When sinoite (disilicon dinitride oxide) (+2.4% strain along the [100] axis, no transverse cell relaxation) is calculated with LDA, the lowest zone-centre optic mode frequency (negative when imaginary) is 181.5 1/cm, the mean high-frequency relative permittivity is 3.373 and the long-wavelength refractive index n_∞ averaged over polarisation directions is 1.837. When unstrained Si2N2O (sinoite, Cmc21) is measured, the refractive index is 1.855 (at 589 nm, greatest principal value). When copper monoxide (#131) (uniaxial strain ∥ [110]: +1%) is calculated with GGA-PBE, the lowest zone-centre optic mode frequency (negative when imaginary) is 172.2 1/cm.